We ran PBEsol on LaAu2GeSb (P4/nmm) and found that its E_form is -0.6 eV/atom.
When monoclinic Hg₂Zn₃MgTe₆ (C2, no. 5) (+0.8% biaxial strain in the (001) plane) is calculated with HSE06, the lattice parameter along the a axis is 6.354 Å, the cell parameter along the b axis is 19.25 Å, the cell length c is 6.264 Å, the ρ is 6.012 g/cc, the mean nearest-neighbour (NN) spacing is 2.712 Å and the shortest Hg–X distance (X in the first shell) is 2.830 Å.
When monoclinic AgPtF₆ (C2/m, no. 12) is calculated with r²SCAN, the minimum distance from Pt to any other atom is 1.933 Å.
When Ba3Bi2Se7 (I4/mmm) is calculated with LDA, the DOS near EF (about ±0.4 eV) is 0.634 states/eV per atom.
When MgCo2BiO6 (R3) is calculated with PET-OMat-S (machine-learned potential), the cell volume per atom is 11 Å^3/atom.
We ran r²SCAN on triclinic SnAu₂BaSeO₃ (P1, no. 1) and found that its electron effective mass m* is 0.54 m_e.
We ran r²SCAN on tetragonal OsRb₃S₄ (I4/mmm, no. 139) and found that its DOS near EF (about ±0.2 eV) is 0.566 states/eV per atom, its DOS spin polarization near EF is 53.05 % and its maximum spin magnetic moment on a single atom is 0.838 Bohr magnetons.
When CaZnO2 (Pmmn) (+2.4% biaxial strain in the (001) plane) is calculated with vdW-DF2, the calculated energy gap is 2.6 eV.